Computed values

Calculations on InLiTe₂ (I4̄2d, #122) with Boltzmann equation in r2SCAN+rVV10 yield a proportion of κL due to wave-like phonon tunnelling at 300 K (Boltzmann equation, r2SCAN) of 1.55 %, a κL anisotropy (max/min) at 300 K from the r²SCAN phonon BTE of 1.33, a worst-direction phonon thermal conductivity kph at 300 K (Boltzmann transport, r2SCAN) of 3.96 W m-1 K-1, an average phonon broadening relative to mode frequency at 300 K from the BTE with the r2SCAN functional of 1.33 % and a direction-averaged lattice thermal conductivity κL at 300 K from dispersion-corrected r2SCAN of 4.4 W m-1 K-1.